DFT results

When In2ScAg3 in #123 is calculated with HSE06, the theoretical band gap Eg is 0.00 eV. We ran PBEsol on Zn4SSeTe2 in #121 and found that its C33 is 81.46 GPa, its C44 is 35.78 GPa, its ν (Hill average) is 0.303, its speed of sound (longitudinal, polycrystalline) is 4.210 km/s, its transverse acoustic velocity vT in polycrystalline form is 2.240 km/s and its ΘD (elastic) is 257.5 K.